Simulation summary

| compound | system | theory | remark | outward E_kin of Pd after escape (estimate for 5.426 eV recoil) [eV] | outward E_kin of Pd after escape (estimate for 7.115 eV recoil) [eV] |
|---|---|---|---|---|---|
| bare Pd(100) slab | recoil ejection of Pd from the surface, Pd at the very top of the surface launched straight out along the normal, 8×Pd-Pd bonds, A = 1.21 nm², T = 0 K | r²SCAN molecular dynamics | not checked against measurements; r2SCAN probably overstates the slab's magnetism | 0.20 | 1.99 |